Simulation summary

Compound; Space group; System; Method; Remark; Result
Cu diffusion along the Σ5 (001) twist grain boundary in fcc Rh; -; -; DFT (PBEsol); "the same calculation in r2SCAN missed its lab check; may depend on the cell's width"; ΔE for moving the solute from its most stable bulk Rh site to the segregation site (negative = downhill) -0.24 eV
interstitial H at the coincidence interface of tetragonal MoSi2(110) with Ti(0001); -; one solute atom per 0.71 nm², matched at 4:9 surface cells, rotated by 0.1°, Ti strained by 2.8% and 2.5%; r2SCAN meta-GGA; "this method missed its lab check; an idealized interface, with no sites tried inside the Ti; the conductor would break within itself first"; "effect of solute on work of separation, per solute atom, Rice-Wang (positive = cohesion-enhancing, negative = embrittling), MoSi2-side fracture surface carrying the solute 0.50 eV; change in work of separation per unit area, solute on the MoSi2 fracture surface 0.11 J/m^2"
indium gallium zinc oxide (ZnInGaO4); #160; Pt_Ga, 1×10²⁰ cm⁻³ of off-center platinum in the -1 charge state, ordered host model, no scattering by free electrons or holes; r2SCAN + T-matrix and Boltzmann transport; "this method missed its lab check on dopants that give free carriers; the real, disordered material conducts heat much less well"; "average defect scattering rate of 0.5 THz phonons from mass contrast alone 0.020 ns⁻¹; average defect scattering rate of 1 THz phonons from mass contrast alone 0.36 ns⁻¹; average defect scattering rate of 1.5 THz phonons from mass contrast alone 2.6 ns⁻¹; average defect scattering rate of 2 THz phonons from mass contrast alone 9.2 ns⁻¹; average defect scattering rate of 3 THz phonons from mass contrast alone 19 ns⁻¹; average defect scattering rate of 4 THz phonons from mass contrast alone 43 ns⁻¹"
reaction AlH3(N(CH3)3)* → AlH3* + N(CH3)3* on Al/Sc-terminated Al3Sc(111) precovered with 2.5 acac per nm²; -; 2.03 nm² cell, acac: acetylacetonate; RPBE//rev-vdW-DF2; "the barrier may be too high, as the path starts above the reactants' lowest state; the clean surface's cell may differ in width"; transition-state destabilization relative to the clean surface, both energies referenced to the gas (positive = less stable) 1.28 eV